Computed values

* gaseous Mn(iPr-amd), name: (N,N'-diisopropylacetamidinato)manganese: ωB97X-D3(BJ) shortest center-to-ligand Mn-N distance 2.119 Å, max. central atom-ligand distance d(Mn-N) 2.124 Å, angle subtended at Mn by two N atoms 63 °